Q: What does PBEsol give for Ag2HgSnSe4 (space group Pmn21)?
A: The bulk modulus B is 51 GPa.

Task: estimate the r2SCAN+rVV10 result for InSc4Te6 (space group Cmcm).
Answer: modulus of rigidity (G) 25 GPa and Young's modulus of elasticity 63 GPa

Q: What does HSEsol give for Ag8In8PSe8Te7 (space group C2)?
A: The magnetic moment per atom is 0.00 μ_B/atom.

Q: What does r²SCAN give for SrCu4As2 (space group R-3m)?
A: The formation energy per atom is -0.41 eV/atom.

Task: estimate the r2SCAN+rVV10 result for the (021) surface plane of CTa2Zr (space group Cmmm).
Answer: electron work function 4.35 eV

Task: estimate the r²SCAN result for ReTi (space group Pm-3m).
Answer: modulus of rigidity (G) 79 GPa and Young's modulus of elasticity 214 GPa

Task: estimate the r2SCAN+rVV10 result for rock-salt CNb.
Answer: density ρ 7.78 g/cc, cohesion energy 7.91 eV/atom and DOS at EF 0.348 per eV per atom
As measured, it has a density of 7.8 g/cm³ (face-centred cubic) and a cohesive energy of 8.25 eV per atom (NaCl type).

Q: What does r²SCAN give for Ti3P-type Nb3Si (space group P42/n)?
A: The mean E_vac for a set of vacancies is 3.00 eV.

Task: estimate the r²SCAN result for MgGa2SiN4 (space group I-42m).
Answer: electron density-of-states effective mass 0.27 m₀, hole density-of-states effective mass 1.90 m₀, minimum interband spacing to the next-higher band over near-edge electron states 0.70 eV, electron effective mass in the lightest direction 0.26 m₀, maximum directional electron effective mass 0.30 m₀ and splitting between the spin-up and spin-down conduction band minima 0.00 eV

Task: estimate the r²SCAN result for Hf15Ir16La8Zn (space group P-4m2) (NSP calculation).
Answer: formation energy per atom -0.88 eV/atom

Q: What does r²SCAN give for Cu4Ge4La3 (space group Immm)?
A: The modulus of rigidity (G) is 53 GPa and the Young's modulus of elasticity is 134 GPa.

Q: What does r²SCAN give for CuInPd2 (space group I4/mmm)?
A: The bulk modulus B is 154 GPa.

Q: What does r²SCAN give for Bi2LiRh (space group Cmcm) (remark: with most of the surface rearranged)?
A: The mean surface energy of the equilibrium morphology is 0.421 J/m2, the proportion of the equilibrium particle surface occupied by the dominant facet type is 31 %, the flatness of the equilibrium crystal habit is 1.25, the Wulff shape elongation is 1.47, the sphericity of the equilibrium crystal shape is 0.88 and the energy of formation of a 5 nm nanocrystal is -0.180 eV/atom.

Task: estimate the r2SCAN+rVV10, against HSE06's band edges result for Si in an interstitial position (Si_i) in ordered MgSe0.75S0.25 (space group R3m).
Answer: position of the defect's donor level below E_CBM 1.44 eV, acceptor ionization energy 2.82 eV and depth ΔE of the deepest defect level from the closer of Ec and Ev 1.67 eV

Q: What does PBE0 give for Ca7F16La (space group Fm-3m) (remark: the magnetic order is undecided)?
A: The magnetic moment per atom is 0.00 μ_B/atom.

Task: estimate the r2SCAN, for its lowest face result for LiRh2Zn3 (space group Cmmm).
Answer: specific surface energy 1.24 J/m2 and work function 2.67 eV